Zr in place of one Co atom 4.1 Å below the Al/Co-terminated CoAl(110) surface
functional: rev-vdW-DF2
perpendicular height of zirconium measured from the outermost atoms of the clean surface: -3.97 Å
off-center displacement of Zr: 0.17 Å
d_min(Zr–Al): 2.63 Å
d_min(Zr–Co): 2.67 Å
Bader charge on Zr: 0.82 e
max. host atom displacement: 0.35 Å